First-principles data

* Ag3PSe4 in Pmn21: r2SCAN meta-GGA V/N 24.3 A^3/atom
* Lu1 N2 Ta1 in P6_3/mmc, no. 194: optB88-vdW V/N 11.8 A^3/atom
* Au3 Cu1 Ni8 in P-6m2, no. 187, at p = 3 GPa: EAM (force field) V/N 12.6 A^3/atom
* chalcopyrite ZnSiAs2 in I-42d, +2.4% uniaxial strain along [001]: HSE06 hybrid DFT V/N 21.8 A^3/atom